First-principles data

Mg<sub>4</sub>Ag<sub>4</sub>Bi<sub>3</sub>Sb (#107) by MACE-MPA-0 (machine-learned potential) -> volume 24 Å³ per atom
(010)-oriented ordered In<sub>0.25</sub>Al<sub>0.75</sub>P<sub>0.75</sub>As<sub>0.25</sub> surface (#8), 9.9-Å-thick slab by mTASK -> electron affinity 3.8 eV